Simulation summary

At the HSE12s level, AuCu₄ (space group I4/mmm, No. 139) shows a N(E) within ~0.2 eV of EF of 0.219 states/eV per atom.